{"formula": "Pt8Pd", "sg": "I4/mmm, tetragonal", "xc": "r2SCAN", "ρ [g/cm^3]": 20.19, "mean nearest-neighbour (NN) spacing [angstrom]": 2.776, "cell length a [angstrom]": 8.345, "unit-cell parameter c [angstrom]": 3.937, "mean distance between the palladium site and the 12 closest atoms [angstrom]": 2.779}